| Compound | Case | Theory | Remark | ⁷¹Ga quadrupolar coupling constant C_Q [MHz] | ηQ |
|---|---|---|---|---|---|
| InGaZnO4 (amorphous) | Ga atom (with a share of the trapped electrons; neighbours O at 1.83, 1.89 and 1.91 Å; nearest metal In at 2.66 Å; 1.68 Å from the defect) at an O vacancy (charge 0; the missing O was bonded to 1 In, 1 Ga and 1 Zn; nearest metals In at 1.6 Å, Ga at 1.7 Å, Zn at 2.2 Å, Zn at 3.0 Å and Ga at 3.6 Å) | LAK on r2SCAN geometries | such values missed their lab check; a learned potential made the glass | -12.5 | 0.74 |